A sheet of InSe (+3% biaxial strain in its plane) was studied in DFT-PBE, where its electron effective mass equals 0.17 m0.
PbSn4S5 (space group I4/mmm) was studied in vdW-DF (remark: doubtful: the gap is so narrow that the bands may be inverted), where its electron effective mass equals 0.14 m0.
Within DFT-PBEsol, InGaAl₂P₄ (space group Cm, No. 8) (-3% biaxial strain parallel to (001)) is found to have an electron effective mass of 0.34 m0.
Within WC, CsLiClBr (space group R3m, No. 160) (pressurized to 1.5 GPa) is found to have an electron effective mass of 0.42 m0.
ScIn2GaO6 (space group R3) was studied in DFT-PBE, where its electron effective mass equals 0.27 m0.
Within DFT-PBEsol, HfZr₃O₈ (space group P-4m2, No. 115) (+3.6% uniaxial strain parallel to [001]) is found to have an electron effective mass of 0.94 m0.
rock-salt zinc oxide (space group Fm-3m, No. 225) was studied in PBE+D3(BJ), where its electron effective mass equals 0.18 m0. Experiment gives ZnO (wurtzite, P63mc) an electron mass of 0.24 m_e.
Hf₃Zr₂O₁₀ (space group R-3m, No. 166) (+1.5% biaxial strain parallel to (10-10)) was studied in DFT-PBEsol, where its electron effective mass equals 0.95 m0.
Mg₂Cd₃SeTe₄ (space group R3m, No. 160) was studied in DFT-PBE, where its electron effective mass equals 0.10 m0.
Within r²SCAN+D3(BJ), Mo2SSe3 (space group P-3m1) (-1.5% biaxial strain in the (0001) plane) is found to have an electron effective mass of 0.58 m0.
MgZnO2 (space group R-3m) (+1% biaxial strain in the (0001) plane) was studied in DFT-PBE, where its electron effective mass equals 0.25 m0.
HfNF (space group F-43m, No. 216) was studied in PBE+U, where its electron effective mass equals 1.17 m0.
ScCdInO₄ (space group R3m, No. 160) (pressurized to 7.5 GPa) was studied in DFT (LDA), where its electron effective mass equals 0.26 m0.
HfTi₃O₈ (space group P2, No. 3) (+3% biaxial strain parallel to (001)) was studied in GFN1-xTB (tight binding) (remark: doubtful), where its electron effective mass equals 4.47 m0.
Within DFT-r2SCAN, Si₃Ge₃N₈ (space group Pm, No. 6) (-2.25% biaxial strain parallel to (001)) is found to have an electron effective mass of 0.39 m0.
Within DFT-PBE, Ge₅Si₉ (space group R3m, No. 160) (+1.5% [0001] uniaxial strain, lateral dimensions fixed) is found to have an electron effective mass of 0.27 m0.
silica (SiO₂) (space group Pna2₁, No. 33) (under biaxial strain of +3% in the (001) plane, other dimensions fixed) was studied in DFT-PBE, where its electron effective mass equals 0.56 m0. In experiments on SiO2 (amorphous), the electron mass is 0.5 m_e (film, tunnelling effective mass, thermally grown thin oxide, Fowler-Nordheim tunnelling).
Within WC, Ba₂ZrTiO₆ (space group Pmm2, No. 25) is found to have an electron effective mass of 0.70 m0.
ScAl₃N₄ (space group P3m1, No. 156) was studied in DFT-PBE, where its electron effective mass equals 0.93 m0.
LuYO₃ (space group P3m1, No. 156) was studied in DFT (LDA), where its electron effective mass equals 0.79 m0.
WMoS₂Te₂ (space group Cm, No. 8) (-0.75% biaxial strain parallel to (100)) was studied in r²SCAN+D3(BJ), where its electron effective mass equals 0.55 m0.
Within DFT-PBEsol, Y₃LuSi₆N₈O₆ (space group Cm, No. 8) is found to have an electron effective mass of 0.59 m0.
Within vdW-DF, ZnSnO₂ (space group P4mm, No. 99) is found to have an electron effective mass of 0.39 m0.
antimony selenide (Sb₂Se₃) (space group Pnma, No. 62) was studied in DFT (LDA) (remark: doubtful), where its electron effective mass equals 0.16 m0. In experiments on it, the electron mass is 2.2 m_e.